RPBE run on Be diffusion along the Σ5 (310)[001] symmetric tilt grain boundary in fcc Rh (remark: the same calculation in r2SCAN missed its lab check) finished: segregation energy relative to the most stable site in bulk Rh (negative = favourable) = -0.88 eV